DFT results

HSEsol predicts that a neutral missing In atom (VIn) (site 2 of 4) in InAlPSb (space group #1) (32-atom supercell) (remark: doubtful: the moment doesn't fit the electron count, so bands are partly filled on this k-mesh) has a computed width of the largest electronic gap close to EF of 0.442 eV, a computed HOMO-LUMO gap of 0.000 eV, a net spin magnetization integrated over the cell of 1.993 Bohr magnetons and a largest local spin magnetic moment μ_spin of 0.246 Bohr magnetons.
MS1 predicts that Be₂SnSiSb₄ (space group #82) has a volume per atom of 26.4 Å³ per atom.